Computed values

We ran PBEsol on TiIrSi [Pnma] and found that its ρ is 10.40 g/cm³, its average nearest-neighbor distance is 2.472 Å, its lattice parameter a is 6.208 Å, its lattice constant b is 3.841 Å, its cell parameter along the c axis is 7.184 Å and its mean distance between the iridium site and the 4 closest atoms is 2.392 Å. When AlSbTe3 [R3m] is calculated with PBE+D3(BJ), the ρ is 6.155 g/cm³, the average nearest-neighbor distance is 2.864 Å, the lattice parameter a is 4.101 Å, the cell parameter along the c axis is 29.54 Å and the mean distance between the aluminum site and the 6 closest atoms is 2.830 Å.